First-principles data

Formula; Symmetry; Case; Theory; Remark; Result
ordered Hg0.5Cd0.5Se; No. 156; shear strain of +1.5% between the [1-100] and [0001] directions; PBE0; -; calculated band gap Eg 1.03 eV
ScFe2; Fd-3m; -; PBEsol; -; K0 156 GPa
ordered Sn0.25Si0.75O2; No. 12; under biaxial strain of -2% in the (010) plane; r2SCAN; -; "maximum distance from Sn to its first-shell neighbors 2.004 angstrom; out-of-plane strain ε⊥ for the (010) orientation 1.228 %"
silver subfluoride (Ag2F); -; -; PBE; -; "D(EF) 0.127 states/eV per atom; G_Hill 17.30 GPa; E_VRH 48.41 GPa; c11 92.68 GPa; c12 56.96 GPa; c13 70.31 GPa"
TiHf2NbO8; No. 3; +1.5% axial strain in the [010] direction; MACE-MPA-0 (machine-learned potential); -; mean atomic volume 13.5 Å³ per atom
Ni6GaBi; No. 25; under biaxial strain of +1.5% in the (010) plane; LDA; doubtful; electronic density of states near the Fermi level (within about 0.2 eV) 0.852 states/eV per atom
Sc2BC2; No. 139; -; PBE; -; "electronic density of states near the Fermi level (within about 0.2 eV) 0.382 states/eV per atom; direction-averaged Drude plasma frequency 3.801 eV; in-plane Drude plasma frequency 2.889 eV; c-axis Drude plasma frequency 5.162 eV; ρ0λ averaged over transport directions 15.58 10⁻¹⁶ Ω m²; resistivity–mean free path product in the basal plane 20.88 10⁻¹⁶ Ω m²"
MgMnOTe; Pm; -; PBE; -; "electronic density of states near the Fermi level (within about 0.4 eV) 0.375 states/eV per atom; degree of spin polarisation around EF 1.18 %; largest local spin magnetic moment μ_spin 3.796 μB"